crystal	symmetry	system	method	remark	result
Dion–Jacobson Nb2BiCsO7	-	-	r2SCAN meta-GGA	-	longitudinal piezoelectric e constant maximised over direction 2.64 C/m2; maximum d33 over all directions 18.8 pC/N; largest shear piezoelectric strain coefficient 34.0 pC/N; unsigned hydrostatic piezo coefficient dh 13.2 pC/N; largest longitudinal open-circuit electric field per unit uniaxial stress 60.3 mV m/N; highest thickness coupling coefficient k_t² 14.4 %
FeNbP	Pnma	p-type conduction	r2SCAN+SOC	The undoped crystal's own electrons and holes change the coefficient by 10 μV/K or more up to 10²¹ per cm³ at 300 K, up to 10²¹ at 600 K and up to 10²¹ at 900 K, and the second set's often at heavier doping and lower temperature too. Those values, of which some even have their sign reversed, hang on the overlap, and on giving electrons and holes the same relaxation time. r2SCAN can close a real gap	max. power factor/τ (T = 900 K) 0.19 ×10¹⁰ W/(m K² s)
CoSbS	Pbca	holes	r2SCAN+SOC	The undoped crystal's own electrons and holes change the coefficient by 10 μV/K or more up to 10¹⁹ per cm³ at 600 K and up to 10²⁰ at 900 K, and the second set's often at heavier doping and lower temperature too. Those values, of which some even have their sign reversed, hang on the gap, and on giving electrons and holes the same relaxation time. r2SCAN usually makes a gap too narrow. HSE06 gives these bands a gap of 1.32 eV	900 K Seebeck coefficient when doped to 1e+18 carriers per cubic centimeter -32 uV/K; 900 K Seebeck coefficient when doped to 1e+19 carriers per cubic centimeter 119 uV/K; 900 K Seebeck coefficient when doped to 1e+20 carriers per cubic centimeter 360 uV/K; 900 K Seebeck coefficient when doped to 1e+21 carriers per cubic centimeter 189 uV/K
Ag3NSeO3	R3c	at 300 K	r2SCAN meta-GGA	-	κL along a in a single 100 nm grain 0.77 W/m·K; phonon thermal conductivity in the b direction inside one 100 nm grain 0.77 W/m·K; c-axis lattice thermal conductivity of a single 100 nm grain 0.85 W/m·K
SnAgTb	P6_3mc	-	r2SCAN meta-GGA	-	(1/ρ)(dρ/dT) at room temperature 0.35 % per K; electrical resistivity at 77 K 6.3 μΩ·cm; lowest 8 nm nanowire resistivity among the three axes at room temperature 87 μΩ·cm; electronic mean free path λ at room temperature weighted by contribution to the current 29 nm; Drude lifetime τD at room temperature 44 fs; electronic part of the thermal conductivity at room temperature derived from the electrical resistivity via the W–F law 23 W/m·K
johachidolite (AlCaB3O7)	-	p-type conduction	HSE06+SOC	-	max. power factor/τ (T = 300 K) 28 ×10¹⁰ W/(m K² s); max. power factor/τ (T = 600 K) 39 ×10¹⁰ W/(m K² s); max. power factor/τ (T = 900 K) 43 ×10¹⁰ W/(m K² s)
CrBa2N3	P-1	at 600 K	r2SCAN meta-GGA	-	lattice thermal conductivity κL 1.6 W/m·K; isotopically pure lattice thermal conductivity 1.6 W/m·K; lattice thermal conductivity at a grain size of 100 nm 1.3 W/m·K; lattice thermal diffusivity αL 0.76 mm²/s; isochoric volumetric heat capacity 2.15 MJ/(m³ K); heat-capacity-weighted anharmonic phonon linewidth as a percentage of frequency 4.4
TaAgK2S4	Fddd	p-type conduction	r2SCAN+SOC	-	900 K Seebeck coefficient when doped to 1e+18 carriers per cubic centimeter 763 uV/K; 900 K Seebeck coefficient when doped to 1e+19 carriers per cubic centimeter 564 uV/K; 900 K Seebeck coefficient when doped to 1e+20 carriers per cubic centimeter 368 uV/K; 900 K Seebeck coefficient when doped to 1e+21 carriers per cubic centimeter 181 uV/K